Al₃AgZr₁₂ (space group P4/mmm), Al_Zr⁰ (site 5 of 5), 32-atom cell, from the pure elements / HSE (remark: doubtful: it includes the strain energy of another functional's geometry) / defect formation energy: -0.2 eV
CdPdCa (space group Pnma), Pd_Cd⁰, 24-atom cell, from the pure elements / r2SCAN+D3(BJ) / defect formation energy: 0.1 eV
Pt₆Mg₂B (space group P4/mmm), v_Pt⁰ (14-fold site), 36-atom cell, from the pure elements / r2SCAN+rVV10 / defect formation energy: 0.5 eV
Al₃CuAgPt (space group Pmm2), Pt_Ag⁰, 24-atom cell, from the pure elements / GGA-PBEsol / defect formation energy: -0.9 eV
TiAl (titanium monoaluminide) (space group P3m1), Alᵢ⁰, 40-atom cell, Al-rich / HSE (remark: doubtful: it includes the strain energy of another functional's geometry) / defect formation energy: 2.7 eV
Ir2AuTe4 (space group Fd-3m), neutral Ir vacancy, 56-atom cell, from the pure elements / optB86b-vdW (remark: doubtful: it includes the strain energy of another functional's geometry) / defect formation energy: 1.4 eV
La₄PoTe₃ (space group Pm3̄m), v_La⁰ (next to 2 Po and 4 Te), 32-atom cell, from the pure elements / PET-MAD-S 1.6 (machine-learned potential) / defect formation energy: 0.9 eV
Sr2Ga3Al (space group P-6m2), neutral Al vacancy, 24-atom cell, from the pure elements / GGA-PBEsol / defect formation energy: 1.2 eV
NaGeP (space group P63mc), neutral H interstitial, 24-atom cell, from the pure elements / TM (remark: doubtful: it includes the strain energy of another functional's geometry) / defect formation energy: 0.7 eV
ZrPdZn11 (space group P-1), neutral Pd-on-Zn antisite (next to 1 Pd, 9 Zn and 2 Zr), 26-atom cell, from the pure elements / GGA-PBEsol / defect formation energy: -0.7 eV
ordered MoS₀.₅SeTe₀.₅ (space group P6̄m2), v_Mo⁰ (next to 3 Se and 3 Te), 36-atom cell, from the pure elements / rVV10 / defect formation energy: 3.3 eV
Ti₂HfTe₆, Hf_Ti⁰ in a sheet, 36-atom cell, from the pure elements / PET-OMat-S (machine-learned potential) / defect formation energy: -0.3 eV